DFT results

Crystal	Space group	Functional	Result
wolframite NiWO₄	-	r2SCAN+U	conduction-band effective mass along c 1.4 m_0; electron effective mass along [010] 3.2 m_0; electron effective mass along the a axis 20 m_0
Cs₂SeO₃	#164	r²SCAN	conduction-band effective mass parallel to the ab plane 2.7 m_0; conduction-band effective mass along c 3.2 m_0
KS2O3	Cc	r²SCAN	conduction-band effective mass along c 3.9 m_0; electron effective mass along [010] 37 m_0
RbKSnCl₄	#107	r2SCAN+rVV10	conduction-band effective mass parallel to the ab plane 0.25 m_0; conduction-band effective mass along c 9.0 m_0